Simulation summary

CuNiGe$_{3}$O$_{8}$ in No. 8, -0.75% (100) biaxial strain | GW (G0W0@r2SCAN) | computed band gap 3.6 eV
BiSbTe5 in Cm, -3% uniaxial strain along [010] | GW (G0W0@PBEsol) | computed band gap 0.8 eV
VMo$_{3}$Cu$_{4}$Al$_{4}$ in No. 107, at a pressure of 4 GPa | HSE06 | computed band gap 0.0 eV
Mo3N in R-3c | HISS | computed band gap 0.0 eV